First-principles data

MgCrF5 (space group P212121); r2SCAN+U; Cr NQCC (absolute value): 6.16 MHz; highest zero-field quadrupole resonance frequency of the Cr nuclei: 3.11 MHz
Na2InPuI6 (space group R3); r2SCAN+U; μ0M: 0.14 T